Simulation summary

crystal & symmetry & system & theory & remark & result \\
\hline
SbScSe$_{2}$Te & - & free-standing 2D crystal, +2% biaxial strain in its plane & WC & doubtful & conduction band minimum below the vacuum level 4.95 eV \\
ClSbTl$_{2}$ & P$\bar{6}$m2 & - & rev-vdW-DF2 & - & formation enthalpy -0.26 eV atom⁻¹ \\
yttrium indium nitride Y$_{2}$InN$_{3}$ & P$\bar{3}$m1 & at 10 GPa & DFT-r2SCAN & - & V/N 13.2 Å^3/atom \\
Fe2Ni & P-3m1 & - & DFT-r2SCAN & - & magnetic moment 2.07 μ_B/atom \\
intermetallic Na$_{4}$AgAlSn$_{2}$ & C2/m & - & DFT-PBEsol & doubtful & mean density of states in a window of roughly ±0.2 eV centred on E$_{F}$ 0.154 states/eV per atom \\
B$_{2}$NP & Cmm2 & at 2 GPa & r2SCAN+D3(BJ) & - & a-axis length 2.814 Å; unit-cell parameter b 6.872 Å; unit-cell parameter c 5.005 Å; volumetric mass density 2.285 g/cm³; mean nearest-neighbour distance 1.553 Å; shortest B nearest-neighbour distance 1.450 Å \\
CHfSe$_{4}$ & C2/m & - & DFT-PBEsol & - & mean distance between the hafnium site and the 7 closest atoms 2.836 Å \\
Li2VNbO6 & Fm-3m & - & revTPSS & - & formation enthalpy -2.13 eV atom⁻¹ \\
GaVO4 & Cmmm & at 15 GPa & DFT-PBEsol & - & a-axis length 6.173 Å; unit-cell parameter b 6.364 Å; unit-cell parameter c 2.820 Å; volumetric mass density 5.535 g/cm³; mean nearest-neighbour distance 1.844 Å \\
Cd$_{2}$HgS$_{2}$Se & P3m1 & - & DFT-PBEsol & - & bulk modulus B$_{0}$ 58 GPa \\
scandium aluminum gallium nitride ScAlGa$_{2}$N$_{4}$ & R3m & -0.8% biaxial strain in the (0001) plane & PET-MAD-S 1.6 (machine-learned potential) & - & strain energy per atom 2.266 meV per atom; direction-averaged in-plane stress σ$_{ip}$ (positive for tension) -4.811 GPa \\
Al$_{4}$AsP$_{3}$ & I$\bar{4}$2m & +0.5% biaxial strain in the (001) plane & DFT (LDA) & doubtful & electron effective mass m* 0.31 mₑ \\
In$_{4}$SSe$_{3}$ & R3m & -0.8% biaxial strain in the (0001) plane & r2SCAN+D3(BJ) & doubtful: it includes the strain energy of another functional's geometry & strain energy per atom -0.243 meV per atom \\
intermetallic MnFePtPd & Cmmm & -1% biaxial strain in the (001) plane & SevenNet-0 (machine-learned potential) & doubtful: it relaxed to a cell whose proportions differ from the given one's by over 8% & strain energy per atom 3.866 meV per atom; direction-averaged in-plane stress σ$_{ip}$ (positive for tension) -4.707 GPa \\
Ba2SrTi3O9 & Amm2 & +1.2% biaxial strain in the (001) plane & WC & - & computed smallest direct gap 2.405 eV \\
magnesium cobalt fluoride MgCoF$_{4}$ & Cmmm & - & DFT-PBEsol & - & a-axis length 6.567 Å; unit-cell parameter b 6.594 Å; unit-cell parameter c 3.126 Å; volumetric mass density 3.907 g/cm³; mean nearest-neighbour distance 1.998 Å \\